{"compound": "magnesium cadmium telluride MgCdTe₂", "space_group": "No. 164", "system": "1 + 1 superlattice", "method": "LDA", "calculated bandgap energy [eV]": 0.00}
{"compound": "rock-salt InSb", "space_group": "No. 225", "method": "LDA", "calculated bandgap energy [eV]": 0.00, "measured": "InSb (cubic, F-43m): band gap 0.18 eV (300 K)"}
{"compound": "Gd₂VAsO₈", "space_group": "No. 51", "system": "2 + 2 superlattice", "method": "GGA-PBEsol", "calculated bandgap energy [eV]": 3.31}
{"compound": "LaRh₂Si₂N", "space_group": "No. 139", "method": "optB88-vdW", "calculated bandgap energy [eV]": 0.00}
{"compound": "Co₂Ni₂In₂BiSb", "space_group": "No. 6", "system": "1 + 1 superlattice", "method": "HSE", "calculated bandgap energy [eV]": 0.00}
{"compound": "chalcopyrite AgAlS2", "space_group": "I-42d", "method": "SCAN0", "calculated bandgap energy [eV]": 4.13, "measured": "band gap 3.13 eV (chalcopyrite)"}
{"compound": "Be₈CoIrAl₂ intermetallic", "space_group": "No. 115", "system": "1 + 1 superlattice", "method": "HSE", "calculated bandgap energy [eV]": 0.94}
{"compound": "HfTiV₆ intermetallic", "space_group": "No. 99", "system": "1 + 1 superlattice", "method": "LDA", "calculated bandgap energy [eV]": 0.00}
{"compound": "lithium barium copper oxide LiBa₂CuO₄", "space_group": "No. 123", "method": "HSE", "remark": "doubtful: two programs disagree under PBEsol", "calculated bandgap energy [eV]": 1.89}
{"compound": "Cu₁₀InPb intermetallic", "space_group": "No. 47", "method": "GGA-PBEsol", "calculated bandgap energy [eV]": 0.00}
{"compound": "PdAg₂Au₂ intermetallic", "space_group": "No. 47", "system": "1 + 1 superlattice", "method": "r²SCAN", "calculated bandgap energy [eV]": 0.00}
{"compound": "Ti₂TaNb intermetallic", "space_group": "No. 25", "system": "1 + 1 superlattice", "method": "optB88-vdW", "calculated bandgap energy [eV]": 0.00}
{"compound": "Sn₂SeS", "space_group": "No. 2", "system": "2 + 2 superlattice", "method": "HSE", "calculated bandgap energy [eV]": 0.70}
{"compound": "cesium rubidium tin antimonide Cs₃RbSn₄Sb₄", "space_group": "No. 8", "method": "B1WC", "calculated bandgap energy [eV]": 0.64}
{"compound": "Rb₂InGaAs₂H₂", "space_group": "No. 156", "system": "2 + 2 superlattice", "method": "optB88-vdW", "calculated bandgap energy [eV]": 0.21}
{"compound": "LaPtGe2", "space_group": "Cmcm", "method": "HSE", "calculated bandgap energy [eV]": 0.00}
{"compound": "MoPdPt intermetallic", "space_group": "No. 65", "system": "1 + 1 superlattice", "method": "SG4", "calculated bandgap energy [eV]": 0.00}
{"compound": "MnNi5", "space_group": "Amm2", "method": "HISS", "calculated bandgap energy [eV]": 0.00}
{"compound": "CuAgP2N4", "space_group": "I-4", "system": "1 + 1 superlattice", "method": "HSE", "calculated bandgap energy [eV]": 3.59}
{"compound": "TiCo2CuAl2", "space_group": "Amm2", "method": "MS-PBEl", "calculated bandgap energy [eV]": 0.00}
{"compound": "U₂CuAuSn₂ intermetallic", "space_group": "No. 164", "system": "2 + 2 superlattice", "method": "GGA-PBEsol", "calculated bandgap energy [eV]": 0.00}
{"compound": "hafnium indium carbide Hf₂InC", "space_group": "No. 166", "method": "GGA-PBEsol", "calculated bandgap energy [eV]": 0.00, "measured": "Hf2InC (211 MAX phase, P63/mmc): band gap 0 eV (a metal, no gap)"}
{"compound": "Au₂Al intermetallic", "space_group": "No. 62", "method": "GGA-PBEsol", "calculated bandgap energy [eV]": 0.00, "measured": "Au2Al (phase not stated): band gap 0 eV (metallic, no gap)"}
{"compound": "Hf₄MnFeIr₂ intermetallic", "space_group": "No. 123", "system": "1 + 1 superlattice", "method": "LDA", "calculated bandgap energy [eV]": 0.00}